DFT results

Formula; Symmetry; Method; Shortest V–C bond length [angstrom]; Shortest V–Pt bond length [angstrom]
C1 Pt1 V3; R-3m; r2SCAN meta-GGA; 1.98; 2.79